Simulation summary

At the SevenNet-0+D3(BJ) (machine-learned potential) level, GaAlS3 (Cm, no. 8) shows a formation energy from the elements of -0.93 eV per atom.

When unstrained HfSiO4 (phase not stated) is measured, the electronic permittivity is 3.8. According to DFT (PBE), HfSiO4 (Cmmm, no. 65) (-2.4% biaxial strain parallel to (100)) has a softest optical mode frequency at q = 0 (negative if unstable) of 135.2 cm^-1, a mean high-frequency relative permittivity of 4.291 and a long-wavelength refractive index n_∞ averaged over polarisation directions of 2.071.

According to DFT (PBE), a 2D sheet of TlGaTe2 (uniaxial strain of +0.75% in the sheet plane, transverse to the shortest primitive vector) (remark: doubtful) has a VBM depth below vacuum of 4.68 eV.

According to PET-MAD-S 1.6+D3(BJ) (machine-learned potential), ordered In0.5Ga0.5Se (P3m1, no. 156) (+1.5% axial strain in the [11-20] direction) has an atomic volume of 26.9 Å³ per atom.

At the optB88-vdW level, Al2PSb (P4/mmm) (at 3 GPa) shows an atomic volume of 20.4 Å³ per atom.

At the DFT (r2SCAN) level, PtCo2NiB4 (Pm, no. 6) (-1.5% biaxial strain parallel to (100)) shows an atomic volume of 8.4 Å³ per atom.

At the DFT (PBE) level, SnPbSi2O8 (Pmmm, no. 47) shows a D_calc of 6.442 g/cm^3, an average nearest-neighbour interatomic distance of 1.903 Å, a cell parameter a of 3.010 Å, a b-axis length of 6.537 Å, a unit cell dimension c of 6.682 Å and a mean bond length between the Pb site and its 6 nearest neighbours of 2.107 Å.

At the r2SCAN0 level, TiWO5 (Pm, no. 6) shows a computed VBM–CBM gap of 3.42 eV.